RPBE on rescaled r²SCAN geometries gives Br trapped at a vacancy of Al in TiAlN2 in I41/amd (Br next to 6 N and 3 Ti and 1 Al, one Ti atom moved from its own site to a site of Al) (remark: not checked against measurements; the small cell strains the interstitial, raising its energy; the lone vacancy reconstructs, with one Ti atom moved from its own site to a site of Al) an E_b of interstitial Br to the vacancy (no ZPE, E_b > 0 for attraction) of 1.92 eV and a Br–vacancy binding energy (relative to interstitial Br, positive for attraction, with r2SCAN ZPE correction) of 1.92 eV. r²SCAN+rVV10 on rescaled r²SCAN geometries gives bromine trapped by the iridium vacancy in IrSi in Pnma (Br coordination: 6 Si + 1 Ir) (remark: not checked against measurements; the lowest interstitial has a host atom off its site, which may take a high barrier to reach; the small cell strains the interstitial, raising its energy) an E_b of interstitial Br to the vacancy (no ZPE, E_b > 0 for attraction) of 3.51 eV and a Br–vacancy binding energy (relative to interstitial Br, positive for attraction, with r2SCAN ZPE correction) of 3.50 eV.